First-principles data

formula  system  functional  remark  e²Qq/h (¹⁴N) [MHz]  spin density integrated over the atom's Voronoi cell [electrons]
aluminium nitride (AlN)  Zr–S complex (Zr_Al–S_N), charge -1, spin 1/2, about C1 symmetry, nucleus: N with 3 Al at 1.81 to 1.86 Å and 1 Zr at 2.13 Å, 2.13 Å from the atom with the most spin  r2SCAN on HSE06 geometries  the ground state is unsure  -1.03  0.054
gallium mononitride (GaN)  K incorporated on the Ga sublattice (K_Ga), charge -1, spin 1/2, about Cs symmetry, nucleus: N with 4 Ga at 1.93 to 1.96 Å, 2.81 Å from the atom with the most spin, mean of 2 alike  r2SCAN on HSE06 geometries  -  -0.25  0.044